DFT results

Q: What does r2SCAN (VASP, free layers: 2, k points: 12, layers: 4) give for the O₂/Ru(0001) system at 3/4 ML O precoverage?
A: The O₂ dissociation energy barrier ΔE‡ is 0.32 eV, the O₂ dissociative adsorption energy E_ads is -3.05 eV and the electron work function prior to the arrival of O₂ is 6.42 eV.

Q: What does HSE06 (our DFT code) give for the O₂/Pt(111) system at 3/4 ML O precoverage and +2% applied strain?
A: The O₂ dissociation energy barrier ΔE‡ is 2.34 eV, the O₂ dissociative adsorption energy E_ads is 0.75 eV and the electron work function prior to the arrival of O₂ is 6.67 eV.

Q: What does the mean of r2SCAN and BEEF-vdW give for the O₂/Re(0001) system at 1/4 ML O precoverage?
A: The O₂ dissociation energy barrier ΔE‡ is 0.00 eV and the O₂ dissociative adsorption energy E_ads is -6.50 eV.

Task: estimate the BEEF-vdW (VASP, free layers: 2, k points: 12, layers: 6) result for O2 on Os(0001), with oxygen at 1/4 ML.
Answer: O₂ dissociation energy barrier ΔE‡ 0.00 eV, O₂ dissociative adsorption energy E_ads -3.69 eV and electron work function prior to the arrival of O₂ 5.51 eV

Q: What does BEEF-vdW (VASP, free layers: 2, k points: 12, layers: 4) give for O₂ on a single rhodium adlayer on the (111) face of iridium with 3/4 of a monolayer of chemisorbed oxygen?
A: The O₂ dissociation energy barrier ΔE‡ is 1.2 eV, the O₂ dissociative adsorption energy E_ads is -1.23 eV and the electron work function prior to the arrival of O₂ is 6.85 eV.

Q: What does BEEF-vdW (VASP, free layers: 2, k points: 12, layers: 4) give for O₂ on a single ruthenium adlayer on the (0001) face of rhenium with 3/4 of a monolayer of chemisorbed oxygen?
A: The O₂ dissociation energy barrier ΔE‡ is 0.40 eV, the O₂ dissociative adsorption energy E_ads is -2.98 eV and the electron work function prior to the arrival of O₂ is 6.55 eV.

Task: estimate the BEEF-vdW (VASP) result for O2 on a monolayer of Mo on W(110), with oxygen at 3/4 ML.
Answer: O₂ dissociation energy barrier ΔE‡ 0.00 eV, O₂ dissociative adsorption energy E_ads -6.19 eV and electron work function prior to the arrival of O₂ 6.37 eV

Task: estimate the BEEF-vdW (VASP, free layers: 2, k points: 12, layers: 4) result for O₂ on a single rhodium adlayer on the (0001) face of ruthenium with 1/4 of a monolayer of chemisorbed oxygen.
Answer: O₂ dissociation energy barrier ΔE‡ 0.00 eV, O₂ dissociative adsorption energy E_ads -1.94 eV and electron work function prior to the arrival of O₂ 5.85 eV

Task: estimate the BEEF-vdW (VASP, free layers: 3, layers: 6, vacuum ang: 20) result for O2 on Zr(0001), with oxygen at 1/2 ML.
Answer: O₂ dissociation energy barrier ΔE‡ 0.00 eV, O₂ dissociative adsorption energy E_ads -10.47 eV and electron work function prior to the arrival of O₂ 4.36 eV

Q: What does r2SCAN (VASP, free layers: 2, k points: 12, layers: 4) give for O₂ on a single palladium adlayer on the (0001) face of ruthenium with 1/4 of a monolayer of chemisorbed oxygen?
A: The O₂ dissociation energy barrier ΔE‡ is 0.94 eV, the O₂ dissociative adsorption energy E_ads is -0.13 eV and the electron work function prior to the arrival of O₂ is 5.97 eV.

Task: estimate the the mean of r2SCAN and BEEF-vdW result for O2 on Ni(111), with oxygen at 1/4 ML.
Answer: O₂ dissociation energy barrier ΔE‡ 0.00 eV, O₂ dissociative adsorption energy E_ads -2.45 eV and electron work function prior to the arrival of O₂ 5.97 eV

Task: estimate the BEEF-vdW (VASP, free layers: 2, k points: 12, layers: 4) result for the O₂/Mo(110) system at 1/4 ML O precoverage.
Answer: O₂ dissociation energy barrier ΔE‡ 0.00 eV, O₂ dissociative adsorption energy E_ads -6.94 eV and electron work function prior to the arrival of O₂ 4.93 eV

Q: What does the mean of r2SCAN and BEEF-vdW give for O₂ on an adsorbate-free palladium monolayer supported on the platinum (111) surface?
A: The O₂ dissociation energy barrier ΔE‡ is 0.00 eV, the O₂ dissociative adsorption energy E_ads is -2.24 eV and the electron work function prior to the arrival of O₂ is 5.22 eV.

Q: What does HSE06 (VASP) give for O₂ on clean Pd(111)?
A: The O₂ dissociation energy barrier ΔE‡ is 0.54 eV, the O₂ dissociative adsorption energy E_ads is -2.14 eV and the electron work function prior to the arrival of O₂ is 5.37 eV.

Task: estimate the BEEF-vdW (VASP, free layers: 2, layers: 4) result for O₂/V(110) with 3/8 ML coadsorbed oxygen (distant from the pair).
Answer: O₂ dissociation energy barrier ΔE‡ 0.00 eV, O₂ dissociative adsorption energy E_ads -8.49 eV and electron work function prior to the arrival of O₂ 5.12 eV

Q: What does BEEF-vdW (VASP) give for the O₂/Nb(110) system at 1/2 ML O precoverage?
A: The O₂ dissociation energy barrier ΔE‡ is 0.00 eV, the O₂ dissociative adsorption energy E_ads is -7.85 eV and the electron work function prior to the arrival of O₂ is 5.15 eV.

Q: What does HSE06 (our DFT code, layers: 4, spin orbit: False) give for O₂ on an adsorbate-free palladium monolayer supported on the osmium (0001) surface?
A: The O₂ dissociation energy barrier ΔE‡ is 1.41 eV, the O₂ dissociative adsorption energy E_ads is -0.17 eV and the electron work function prior to the arrival of O₂ is 4.96 eV.

Task: estimate the BEEF-vdW (VASP, free layers: 2, k points: 12, layers: 4) result for the O₂/Ti(0001) system at 1/4 ML O precoverage.
Answer: O₂ dissociation energy barrier ΔE‡ 0.00 eV, O₂ dissociative adsorption energy E_ads -10.68 eV and electron work function prior to the arrival of O₂ 4.47 eV

Task: estimate the the mean of r2SCAN and BEEF-vdW result for O₂ on the (111) face of rhodium with 3/8 of a monolayer of O adatoms at sites neighboring the pair.
Answer: O₂ dissociation energy barrier ΔE‡ 0.28 eV, O₂ dissociative adsorption energy E_ads -2.04 eV and electron work function prior to the arrival of O₂ 6.17 eV

Task: estimate the the mean of r2SCAN and BEEF-vdW result for O2 on a monolayer of Rh on Pt(111), with oxygen at 3/4 ML.
Answer: O₂ dissociation energy barrier ΔE‡ 0.48 eV, O₂ dissociative adsorption energy E_ads -2.91 eV and electron work function prior to the arrival of O₂ 6.63 eV